First-principles data

At the PBE+D3(BJ) level, Sn<sub>4</sub>ZrSe<sub>10</sub> in P-3m1 shows a mass density of 5.913 g/cm^3, a mean nearest-neighbor separation of 2.720 angstrom, a length of lattice vector a of 3.819 angstrom and a mean distance d<sub>avg</sub> of the 6 nearest atoms from the Sn site of 2.725 angstrom. At the RPBE level, CdZn2O3 in Cm shows a conduction-band effective mass of 0.09 m₀. At the PET-OMat-S (machine-learned potential) level, V2Hf2S7Se in P3m1 (remark: doubtful: it includes the strain energy of another functional's geometry) shows an E<sub>f</sub> of -1.12 eV per atom. At the MACE-MPA-0 (machine-learned potential) level, RbTiOSe in Pmm2 shows a K<sub>0</sub> of 35 GPa.